DFT results

## MnNi3Te3Se (space group R3m, #160)
MS1 results
remark: doubtful: it includes the strain energy of another functional's geometry
formation energy: -0.15 eV/atom